First-principles data

alpha-Al2O3, carbon–germanium complex (C_Al–Ge_Al), charge -1, spin 1/2, about C3 symmetry, nucleus: Al with 6 O at 1.89 to 1.94 Å, 2.95 Å from the atom with the most spin by r2SCAN on HSE06 geometries (remark: this charge is never the stable one; the isotropic part lacks core polarization) => ²⁷Al isotropic hyperfine coupling constant -12.8 MHz, ²⁷Al anisotropic hyperfine constant b (A∥ = a + 2b) 1.00 MHz
AlN, silicon–vacancy complex (Si_Al–V_N), charge +1, spin 1/2, about Cs symmetry, nucleus: Al with 3 N at 1.87 to 1.89 Å, 3.2 Å from the atom with the most spin by PBEsol on HSE06 geometries (remark: the isotropic part lacks core polarization) => ²⁷Al isotropic hyperfine coupling constant 73.0 MHz, ²⁷Al anisotropic hyperfine constant b (A∥ = a + 2b) 7.38 MHz
sinoite (Si2N2O), aluminum–aluminum complex (Al_Si–Al_Si), charge +1, spin 3/2, about C1 symmetry, nucleus: Al with 1 O at 1.67 Å and 3 N at 1.79 to 1.89 Å, part of the defect, 1.88 Å from the atom with the most spin by HSE (remark: the isotropic part lacks core polarization) => ²⁷Al isotropic hyperfine coupling constant -15.8 MHz, ²⁷Al anisotropic hyperfine constant b (A∥ = a + 2b) 0.37 MHz